Computed values

diamond cubic silicon (Fd-3m, cubic), substitutional Ir impurity (Ir_Si), charge 0, spin 1/2, about C3v symmetry, nucleus: Si with 4 Si at 2.35 to 2.36 Å, 5.86 Å from the atom with the most spin, mean of 3 alike
functional: r2SCAN on HSE06 geometries
remark: the isotropic part lacks core polarization
²⁹Si isotropic hyperfine coupling constant: -22.8 MHz
axial spin-dipolar term b of the ²⁹Si A-tensor (A∥ = a_iso + 2b): -3.32 MHz

h-BN-like AlN with 8.33% Yb substitution on the cation sublattice, layers constrained to be planar, cell and ions relaxed to zero stress, single Al44Yb4N48 SQS cell
functional: DFT-LDA
remark: not checked against measurements
a: 3.328 angstrom
c: 4.181 angstrom

α-quartz silica (P3_221, trigonal), Ga replacing Si (Ga_Si), charge +1, spin 1, about C1 symmetry, nucleus: O with 1 Si at 1.69 Å and 1 Ga at 1.93 Å, with the most spin, mean of 2 alike
functional: HSE06 hybrid DFT
remark: HSE06, which gave the structure, may spread the hole too far
smallest-magnitude principal value of the ¹⁷O hyperfine tensor: 35.8 MHz
intermediate-magnitude principal value of the ¹⁷O hyperfine tensor: 37.0 MHz
principal component of A(¹⁷O) with the largest absolute value: -145 MHz
A_iso^core(¹⁷O): 51.1 MHz

zinc blende Ge0.5Si0.5 (F-43m, cubic), Nb replacing Si (Nb_Si)
functional: G0W0 from r2SCAN + r2SCAN relaxation energies
remark: less sure for a partly filled d or f shell; a charge may not be stable; not converged with the cell's size; not checked against measurements
charge-state transition level (+/0) referenced to the VBM: 0.20 eV

tantalum trialuminide (TaAl3) (I4/mmm, tetragonal), D022 structure, in tension along [110], other stresses relaxed
functional: DFT (PBEsol)
true stress at 1% tensile strain: 2.94 GPa
true stress at 2.5% tensile strain: 6.87 GPa
true stress at 5% tensile strain: 12.2 GPa
true stress at 7.5% tensile strain: 16.4 GPa
true stress at 10% tensile strain: 19.5 GPa
true stress at 12.5% tensile strain: 21.8 GPa

alpha-alumina, native Al interstitial (Al_i), charge +2, spin 1/2, about C3 symmetry, nucleus: Al with 6 O at 1.91 to 1.99 Å and 1 Al at 2.25 Å, part of the defect, 2.25 Å from the atom with the most spin
functional: HSE06 hybrid DFT
remark: this charge is never the stable one; the isotropic part lacks core polarization
a_iso(²⁷Al): 587 MHz
²⁷Al dipolar hyperfine coupling b (A∥ = a_iso + 2b): 28.4 MHz

β-silicon nitride, N vacancy (V_N), charge -2, spin 1/2, on the N site with 3 Si at a mean 1.74 Å, about Cs symmetry, nucleus: N with 3 Si at 1.71 to 1.81 Å, 3.79 Å from the atom with the most spin, mean of 2 alike
functional: r2SCAN on HSE06 geometries
remark: in a test radical the isotropic part was over 25% off the all-electron value
a_iso(¹⁴N): 4.34 MHz
¹⁴N anisotropic hyperfine constant b (A∥ = a + 2b): 0.52 MHz

CuAl2 (I4/mcm), Ti-C pair (Ti on Al's site and interstitial C), θ phase structure, 96-site supercell
functional: RPBE on rescaled r2SCAN geometries
remark: not checked against measurements; the interaction reaches far, so further shells and periodic images may matter; may not be converged with the k-mesh; only an order of magnitude, with no vibrational entropy
log10 of the equilibrium association constant K = [XY]/([X][Y]) in dilute solution at 100 °C (pair and free-solute concentrations per host atom): 3.0
log10 of the equilibrium association constant K = [XY]/([X][Y]) in dilute solution at 400 °C (pair and free-solute concentrations per host atom): 2.3